First-principles data

LAK on r²SCAN geometries run on a-InGaZnO₄, O atom (bonded to 1 In and 2 Ga at 1.81 to 2.18 Å), sample 3, generated by quenching, no defect introduced (remark: such values missed their lab check; a learned potential made the glass) finished: quadrupole coupling C_Q of ¹⁷O = 5.10 MHz